compound & symmetry & functional & result \\
\hline
SrIn₂GeSi & P3m1, trigonal & r2SCAN meta-GGA & closest In–Si contact distance 2.69 Å; closest In–Ge contact distance 2.72 Å; closest Sr–Ge contact distance 3.22 Å \\
Ba₂Pt₃AuIn₄ & P4̄m2, tetragonal & r2SCAN meta-GGA & closest Pt–In contact distance 2.68 Å; closest Au–In contact distance 2.76 Å; closest Ba–Pt contact distance 3.49 Å \\
C10H19Cl2N5O2 & P21 & r2SCAN+rVV10 & closest H–N contact distance 1.02 Å; closest C–H contact distance 1.08 Å; closest C–O contact distance 1.23 Å; minimum C–C interatomic distance 1.37 Å; closest H–Cl contact distance 2.02 Å \\
ScHf₂Pt₉ & P4/mmm, tetragonal & r2SCAN meta-GGA & closest Hf–Pt contact distance 2.80 Å; minimum Pt–Pt interatomic distance 2.82 Å; closest Sc–Pt contact distance 2.83 Å \\
C₁₄H₁₇F₂NO₄ & P1̄, triclinic & r2SCAN+rVV10 & closest C–H contact distance 1.08 Å; closest C–O contact distance 1.21 Å; minimum C–C interatomic distance 1.33 Å; closest C–F contact distance 1.35 Å; closest C–N contact distance 1.38 Å \\
conichalcite (CaCu(AsO₄)(OH)) & - & r2SCAN meta-GGA & closest H–O contact distance 0.99 Å; closest As–O contact distance 1.68 Å; closest Cu–O contact distance 1.89 Å; closest Ca–O contact distance 2.38 Å \\
CsNa2CeBr8 & P2/m & r2SCAN+rVV10 & closest Ce–Br contact distance 2.78 Å; closest Na–Br contact distance 2.90 Å; minimum Br–Br interatomic distance 3.02 Å; closest Cs–Br contact distance 3.53 Å \\
AgAl₄ & R3̄m, rhombohedral & r2SCAN meta-GGA & closest Ag–Al contact distance 2.82 Å; minimum Al–Al interatomic distance 2.82 Å \\